monoclinic NbGaCoS₄ (space group Pm)
functional: r2SCAN+rVV10
maximum local magnetic moment: 2.08 Bohr magnetons
μ_0M_s: 0.00 T
spin polarization ratio at the Fermi energy (absolute value): 0.00 %
energy of the lowest non-ferromagnetic order relative to the ferromagnetic state: -55 meV per magnetic atom

monoclinic Bi₄Al₄Sc (space group P2/m)
functional: r2SCAN+rVV10
computed energy band gap: 0.00 eV

monoclinic VMg₂O₄ (space group P2₁/m)
functional: r2SCAN meta-GGA
formation energy per atom: -2.75 eV atom⁻¹

Mg9SiSb2N2 (space group P-3m1)
functional: HSE06 hybrid DFT
computed energy band gap: 0.32 eV

orthorhombic ZnTc₂Si₃ (space group Amm2)
functional: HSE06 hybrid DFT
computed minimum direct band gap: 1.31 eV

monoclinic SnPb₃AuKRbCs (space group Pc), temperature: 300
functional: HSE06 hybrid DFT
lattice thermal conductivity along the c axis at 300 K (BTE, HSE06): 0.19 W m-1 K-1

tetragonal Co₂FeLi (001) surface (space group P4/mmm)
functional: r2SCAN meta-GGA
surface energy per unit area: 1.26 J/m^2

tetragonal WN₂ (space group P4₂/mnm)
functional: r2SCAN meta-GGA
formation energy per atom: -0.21 eV atom⁻¹

tetragonal Cu₂Ag₂O₃ (space group I4₁/amd)
functional: r2SCAN+U
maximum local magnetic moment: 0.63 Bohr magnetons
μ_0M_s: 0.00 T
energy of the lowest non-ferromagnetic order relative to the ferromagnetic state: -27 meV per magnetic atom

cubic ZnCu₃O₄ (space group Fm3̄m)
functional: r2SCAN meta-GGA
net spin moment: 0.12 Bohr magnetons per atom

monoclinic Al₂B₅ (space group C2/m)
functional: r2SCAN meta-GGA
density ρ: 2.92 g/cm^3
energy above the lowest-energy combination of other phases: 24 meV atom⁻¹
atomization energy per atom: 5.49 eV atom⁻¹
electronic DOS g(EF): 0.14 per eV per atom

monoclinic Mg₁₀Bi₂Te₇ (space group C2), light: 520, lifetime: 1, gap: HSE06, bands: semilocal, hole mobility: 15
functional: HSE06, with r2SCAN's spin-orbit correction
remark: with an input set by hand
computed bandgap of the PV cell absorber: 1.91 eV

tetragonal Au₂MoO₆C (space group P4₂/nnm)
functional: r2SCAN+rVV10
formation energy per atom: -1.03 eV atom⁻¹

hexagonal TlK₃At₄ (space group P6₃/mmc)
functional: HSE06 hybrid DFT
computed minimum direct band gap: 3.61 eV

Sc2Ti2O7 (space group C2/m)
functional: AFQMC on cohesion (with the RPA's size correction)
E_coh (AFQMC): 6.83 eV atom⁻¹
relative correlation contribution to the cohesive energy: 36 %

monoclinic Fe₂O₅As (space group C2/m)
functional: a test of r2SCAN+U's magnetic order (no splitting calculated)
remark: not an altermagnet
mean altermagnetic spin-splitting energy calculated with the HSE06 hybrid functional: 0.000 eV